{"compound": "Sr4Al6O13", "space_group": "I-43m", "method": "r2SCAN", "shear modulus μ [GPa]": 30, "tensile modulus [GPa]": 80}
{"compound": "Cd4SiSe6", "space_group": "Cc", "method": "r²SCAN+rVV10", "shear modulus μ [GPa]": 18, "tensile modulus [GPa]": 47}
{"compound": "SrBePF", "space_group": "P4/nmm", "method": "r2SCAN", "shear modulus μ [GPa]": 46, "tensile modulus [GPa]": 115}
{"compound": "NaYSe2", "space_group": "Pmmn", "method": "r2SCAN", "shear modulus μ [GPa]": 28, "tensile modulus [GPa]": 68}